Simulation summary

* tetragonal Co3RuPd4Si4 (No. 121): PET-OMat-S (machine-learned potential) (remark: doubtful: the cell and its end members may not have kept one structure) enthalpy of mixing ΔH_mix from the P4/nmm end members CoPdSi and RuPdSi 4.080 meV/atom
* tetragonal CoRu3Pd4Si4 (No. 121): DFT-PBEsol (remark: doubtful: the cell and its end members may not have kept one structure) enthalpy of mixing ΔH_mix from the P4/nmm end members CoPdSi and RuPdSi 5.493 meV/atom
* tetragonal CoRuPd2Si2 (No. 115): DFT-HSE06 (remark: doubtful: the cell and its end members may not have kept one structure) enthalpy of mixing ΔH_mix from the P4/nmm end members CoPdSi and RuPdSi -143.6 meV/atom